First-principles data

LuPtGa2 in Cmcm, no spin / DFT (PBE) / volumetric mass density: 11.65 g/cm³ / E_coh per atom: 4.62 eV/atom / Fermi-level density of states: 0.34 per eV per atom
FeVO4 in Imma, orthorhombic / r2SCAN+U / volumetric mass density: 4.52 g/cm³; vs experiment: FeVO4 (phase not stated): density = 3.65 g/cm³ (crystalline phase)
PbCdSe2 in P63mc / r2SCAN+rVV10 / heat of formation: -0.65 eV/atom
Li5Lu2B2 in P-6m2, hexagonal / DFT (PBE) / V/N: 19.0 A^3/atom